V$_\text{Li}^{0}$ (site 2 of 3) in Li$_5$CuO$_4$ (C2/m) (40-site supercell, all Δμ = 0 relative to the elemental phases) was studied in r²SCAN-L (remark: doubtful: it includes the strain energy of another functional's geometry), where its defect formation energy equals 3.88 eV.

InAu2Bi (Cm) was studied in r2SCAN, where its average volume per atom equals 24.5 Å³/atom.

A (11-20) film of BaCdOS (thickness: approx. 8 Å, indexing: ordered cell, substitution: Sr for outermost Ba) was studied in HSE06, where its computed band gap E$_g$ equals 3.23 eV.

Within PBEsol, TaNb3Se3S3 (Pm) is found to have a near-Fermi-level density of states (DOS, window half-width ≈ 0.4 eV) of 0.443 states/eV per atom, a Voigt–Reuss–Hill shear modulus of 51.70 GPa, a Young's modulus (Voigt–Reuss–Hill average) of 130.9 GPa, a max. Γ phonon freq. (computed cell) of 404.6 cm^-1, an enthalpy of mixing ΔH$_{mix}$ from the Pm end members Nb$_4$Se$_3$S$_3$ and Ta$_4$Se$_3$S$_3$ of -3.103 meV per atom and a VRH Poisson's ratio of 0.267.

Within r2SCAN, a neutral Fe-on-Al antisite (site 2 of 2) in Sc12FeAl3 (P4/mmm) (32-atom cell) is found to have a maximum site-projected spin moment of 3.151 μ_B.

Yb8AlPt7Bi8 (Fmm2) (close pair) was studied in PBEsol (remark: doubtful), where its near-Fermi-level density of states (DOS, window half-width ≈ 0.4 eV) equals 5.431 states/eV per atom and its defect pairing energy (negative when pairing is favourable) equals 0.104 eV.

Within GW (G₀W₀@HSE06), Cu2NbVO6 (R3) is found to have a computed band gap E$_g$ of 1.07 eV.

Ca$_3$PbH$_2$(110) (Cmcm) (20.8 Å thick layer) was studied in r2SCAN, where its E$_{vac}$ − E$_{CBM}$ equals 2.69 eV.

CdI2-type CaI2 (P-3m1) was studied in evGW0@r²SCAN, where its computed min. direct gap equals 6.752 eV.

BaAuAgGe$_2$(100) (I$\bar{4}$m2) (6.9 Å thick layer) was studied in TASK, where its electron work function equals 3.17 eV.

Y$_\text{Pt}^{0}$ in MgYPt$_2$ (Fm$\bar{3}$m) (supercell of 32 atoms) was studied in PBEsol, where its near-Fermi-level density of states (DOS, window half-width ≈ 0.4 eV) equals 0.475 states/eV per atom.

MgAgCl$_3$(10$\bar{1}$0) (P$\bar{3}$1m) (22.7 Å thick layer) was studied in PBEsol, where its VBM depth below vacuum equals 7.06 eV.

Within HSE03+SOC, La$_3$ZnIn$_2$(110) (P4/mmm) (8.0 Å thick layer) is found to have a near-Fermi-level density of states (DOS, window half-width ≈ 0.2 eV) of 1.057 states/eV per atom.

Within PBEsol+D3(BJ), Ca$_6$Mg$_5$Al(001) (Immm) (8.2 Å thick layer) (remark: doubtful: it includes the strain energy of another functional's geometry) is found to have a γ$_{surf}$ of 0.84 J/m².

Within TASK, KCdAs(100) (P4/nmm) (6.8 Å thick layer) is found to have an E$_{vac}$ − E$_{CBM}$ of 1.72 eV.

HfNb$_3$Rh$_{12}$ (Im$\bar{3}$m) was studied in PET-OMAD-S (machine-learned potential), where its formation enthalpy equals -0.61 eV atom⁻¹.

Within PBEsol, Li$_2$MoOF$_5$ (Cm) (remark: doubtful: differences from other cells or methods may come from unequal k-meshes, smearings or other settings) is found to have a maximum site-projected spin moment of 0.510 μ_B.

Within HSE06, Sb substituting for Hg (site 2 of 2) in CdHg3Te4 (Pmn21) (1 in 12) is found to have a computed largest eigenvalue gap in the neighborhood of the Fermi level of 0.602 eV and a computed electronic gap between occupied and empty levels of 0.000 eV.

Within MACE-MPA-0 (machine-learned potential), Sc$_4$AgZn$_5$ (P4/mmm) is found to have a lowest zone-center optical phonon frequency (negative if imaginary) of 57.10 cm^-1.

Within HSE06, Ca$_3$LaGe$_2$(110) (Pmc2$_1$) (12.7 Å thick layer) is found to have an electron work function of 3.38 eV.

Within GW (G₀W₀@r²SCAN), Si$_\text{Bi}$ in MnBiSe$_2$I (C2/m) (16.7% Si doping) (remark: not the ground state; doubtful) is found to have a computed largest eigenvalue gap in the neighborhood of the Fermi level of 0.973 eV and a computed electronic gap between occupied and empty levels of 0.973 eV.

Co substituting for Ir in Ti2Ir2Au (P4/mbm) (1 in 12) was studied in LDA, where its near-Fermi-level density of states (DOS, window half-width ≈ 0.4 eV) equals 0.631 states/eV per atom.

Within SG4, Ti$_5$Cu$_3$Al$_2$ (P3m1) is found to have a near-Fermi-level density of states (DOS, window half-width ≈ 0.4 eV) of 0.858 states/eV per atom.

Hg$_\text{Ga}$ (site 2 of 2) in beta-gallium(III) selenide (Cc) (1/20 substitution) was studied in OFR2 (remark: doubtful: the moment doesn't fit the electron count, so bands are partly filled on this k-mesh), where its cell spin magnetic moment equals 0.773 μ_B and its maximum site-projected spin moment equals 0.200 μ_B.

W$_2$Ni$_5$Pt (C2) (middle one of the dopant pairs) was studied in HSE06 (remark: doubtful: it includes the strain energy of another functional's geometry), where its defect pairing energy (negative when pairing is favourable) equals 0.191 eV.

The (100) surface of AgCu2Al (Pmmn) (12.9 Å film) was studied in vdW-DF-C09, where its electron work function equals 4.73 eV.

Within r²SCAN+rVV10, SrNi$_2$ZnF$_8$(100) (Cmmm) (10.2 Å thick layer) is found to have a computed band gap E$_g$ of 1.94 eV.

Within HSE06, ZnSn$_2$Bi(11$\bar{2}$0) (R3m) (6.5 Å thick layer) is found to have a computed band gap E$_g$ of 0.00 eV.

InGaAl3Sb5 (Cm) was studied in HSE06, where its computed min. direct gap equals 1.400 eV.

Zr$_4$S$_5$SeTe$_2$ (Pm) was studied in r²SCAN+SOC, where its near-Fermi-level density of states (DOS, window half-width ≈ 0.4 eV) equals 0.142 states/eV per atom.

SrAu$_2$AgZn$_2$(10$\bar{1}$0) (P$\bar{3}$m1) (15.4 Å thick layer) was studied in PBEsol, where its γ$_{surf}$ equals 1.12 J/m².

Within HSEsol, Ni substituting for Rh in La6RhCo (R-3) (1 in 4) is found to have a near-Fermi-level density of states (DOS, window half-width ≈ 0.4 eV) of 0.861 states/eV per atom.